Calculated properties

DFT (r2SCAN) predicts that the (010) surface of NbO(PO4) (Cc) has a surface energy σ of 1.29 J/m2.
DFT (r2SCAN) predicts that the (310) facet of beryllium aluminum oxide (BeAl2O4) (Fd-3m) (remark: may be polar) has a surface energy σ of 2.07 J/m2.
DFT (r2SCAN) predicts that the (001) surface of KNaMo2O6 (P4/mmm) has a surface energy σ of 0.98 J/m2.
DFT (r2SCAN) predicts that the (100) surface of FeRu (Pm-3m) has a surface energy σ of 2.76 J/m2.
r2SCAN+rVV10 predicts that the (211) surface of BaAu2Ge (I-42d) (remark: perhaps lowered by a distortion) has a surface energy σ of 0.40 J/m2.
DFT (r2SCAN) predicts that the Mn4La2GeSiC2(001) surface (Amm2) has a surface energy σ of 1.47 J/m2.
DFT (r2SCAN) gives the (0001) surface of BeMoN2 (P63mc) (remark: may be polar) a surface energy σ of 2.70 J/m2.
DFT (r2SCAN) gives the TiSc6Sr7O18(14-50) surface (R-3) a surface energy σ of 1.27 J/m2.
r2SCAN+rVV10 gives the GdBrCl(201) surface (Pm) a surface energy σ of 0.25 J/m2.
DFT (r2SCAN) predicts that the Be3MgCsF9(10-11) surface (P-6c2) has a surface energy σ of 0.59 J/m2.
DFT (r2SCAN) predicts that the Mn6Cr2Nb3Zr(201) surface (Cm) has a surface energy σ of 2.40 J/m2.
DFT (r2SCAN) predicts that the Nb5Mn2O4(100) surface (I4/mmm) (spin-paired calculation) has a surface energy σ of 2.03 J/m2.
DFT (r2SCAN) predicts that the BiIn2V9(0001) surface (P-3c1) has a surface energy σ of 1.94 J/m2.
DFT (PBEsol) gives the perovskite NbCaO3(010) surface a surface energy σ of 1.38 J/m2.
r2SCAN+rVV10 gives the (110) surface of Mg2BiI (I-42d) a surface energy σ of 0.35 J/m2.
DFT (PBEsol) gives the (10-10) surface of V12Cu3Ga4AlN4 (R3) a surface energy σ of 2.68 J/m2.